First-principles data

compound, space group, case, method, remark, result
ZrSi2O6, No. 21, [001]–[100] shear strain: +3%, GGA-PBE, -, average distance from each atom to its closest neighbor 1.667 Å; shortest bond length from Si to its first coordination sphere 1.626 Å; maximum distance from Si to its first-shell neighbors 1.633 Å
AlZrN2, No. 164, fixed AlMoN2 cell, GGA-PBEsol, -, average distance from each atom to its closest neighbor 2.043 Å; average of the 6 shortest interatomic distances from the Zr site 2.221 Å
Sc2GaAlO6, No. 8, fixed In2GaAlO6 cell, r²SCAN, -, average distance from each atom to its closest neighbor 1.952 Å
HfGeO4, I-4m2, on the lattice of HfTiO4, GGA-PBE, -, average distance from each atom to its closest neighbor 1.963 Å; average of the 6 shortest interatomic distances from the Ge site 1.967 Å
Co3Ni2Si10, No. 166, "-4.5% biaxial strain parallel to (11-20), zero out-of-plane strain", LDA, -, average distance from each atom to its closest neighbor 2.192 Å; shortest bond length from Si to its first coordination sphere 2.170 Å; maximum distance from Si to its first-shell neighbors 2.596 Å
VSiC2, No. 156, fixed MoSiC2 cell, GGA-PBEsol, -, average distance from each atom to its closest neighbor 1.926 Å; average of the 4 shortest interatomic distances from the V site 1.987 Å
WMo3O12, No. 6, [010]–[100] shear strain: +1.5%, rev-vdW-DF2, -, average distance from each atom to its closest neighbor 1.778 Å; shortest bond length from Mo to its first coordination sphere 1.680 Å; maximum distance from Mo to its first-shell neighbors 2.130 Å
CaSrSn2O6, P4/mmm, -, GGA-PBEsol, doubtful, average distance from each atom to its closest neighbor 2.188 Å; cell parameter a 5.719 Å; average of the 6 shortest interatomic distances from the Sn site 2.022 Å
spinel CdGa2O4, No. 227, "uniaxial ε_[110] = +2%, ε⊥ = 0", GGA-PBE, -, average distance from each atom to its closest neighbor 2.063 Å; shortest bond length from Ga to its first coordination sphere 2.042 Å; maximum distance from Ga to its first-shell neighbors 2.061 Å
PbTiCl3I3, -, "sheet, +1.6% in-plane biaxial strain", GGA-PBEsol, -, average distance from each atom to its closest neighbor 2.578 Å; distance between the outermost atomic planes 2.978 Å; shortest bond length from Cl to its first coordination sphere 2.265 Å; maximum distance from Cl to its first-shell neighbors 2.265 Å
PtTe, R-3m, "+2% biaxial strain in the (0001) plane, other dimensions held", PBE+D3(BJ), -, average distance from each atom to its closest neighbor 2.624 Å; shortest bond length from Te to its first coordination sphere 2.624 Å; maximum distance from Te to its first-shell neighbors 2.624 Å
W4Cr, R-3m, "-3% biaxial strain in the (11-20) plane, other dimensions held", GGA-PBE, -, average distance from each atom to its closest neighbor 2.612 Å; shortest bond length from Cr to its first coordination sphere 2.609 Å; maximum distance from Cr to its first-shell neighbors 2.680 Å
HfCrO5, Pm, on the lattice of HfMoO5, GGA-PBE, doubtful, average distance from each atom to its closest neighbor 1.834 Å; average of the 6 shortest interatomic distances from the Cr site 1.914 Å
CdZnSe2, No. 160, fixed MgZnSe2 cell, GGA-PBEsol, -, average distance from each atom to its closest neighbor 2.459 Å; average of the 4 shortest interatomic distances from the Cd site 2.573 Å
Sn2Ge2SSe3, No. 6, "+3% biaxial strain parallel to (001), zero out-of-plane strain", r2SCAN+rVV10, -, average distance from each atom to its closest neighbor 2.589 Å; shortest bond length from Ge to its first coordination sphere 2.407 Å; maximum distance from Ge to its first-shell neighbors 2.616 Å
MgZnSe2, No. 186, "+3.6% biaxial strain parallel to (0001), zero out-of-plane strain", GGA-PBE, -, average distance from each atom to its closest neighbor 2.562 Å; shortest bond length from Zn to its first coordination sphere 2.515 Å; maximum distance from Zn to its first-shell neighbors 2.601 Å
Sn2Si3O10, No. 5, fixed Ge2Si3O10 cell, r²SCAN, -, average distance from each atom to its closest neighbor 1.677 Å; average of the 4 shortest interatomic distances from the Sn site 1.927 Å
Y3Ni13B2, No. 191, "+1.5% biaxial strain parallel to (0001), zero out-of-plane strain", GGA-PBEsol, -, average distance from each atom to its closest neighbor 2.317 Å; shortest bond length from B to its first coordination sphere 2.027 Å; maximum distance from B to its first-shell neighbors 2.027 Å
Ni15Al4Ge, No. 123, [110]–[001] shear strain: +2.25%, GGA-PBEsol, -, average distance from each atom to its closest neighbor 2.467 Å; shortest bond length from Al to its first coordination sphere 2.466 Å; maximum distance from Al to its first-shell neighbors 2.518 Å
Ta2Mo2Co11Ni, Amm2, "-2.25% biaxial strain in the (001) plane, other dimensions held", GGA-PBEsol, -, average distance from each atom to its closest neighbor 2.412 Å; shortest bond length from Ta to its first coordination sphere 2.483 Å; maximum distance from Ta to its first-shell neighbors 2.522 Å
WTi2CrN4, No. 164, fixed WMo2CrN4 cell, GGA-PBE, -, average distance from each atom to its closest neighbor 2.135 Å; average of the 6 shortest interatomic distances from the Ti site 2.167 Å
KNaH2O2, No. 6, fixed RbNaH2O2 cell, GGA-PBEsol, -, average distance from each atom to its closest neighbor 1.489 Å; average of the 15 shortest interatomic distances from the K site 3.076 Å
InGa2AlSe4, No. 156, "+2% biaxial strain parallel to (0001), zero out-of-plane strain", PBE+D3(BJ), -, average distance from each atom to its closest neighbor 2.532 Å; shortest bond length from In to its first coordination sphere 2.628 Å; maximum distance from In to its first-shell neighbors 2.664 Å
ZnGeN2, No. 187, fixed ZnSiN2 cell, GGA-PBEsol, -, average distance from each atom to its closest neighbor 1.916 Å; average of the 5 shortest interatomic distances from the Ge site 1.992 Å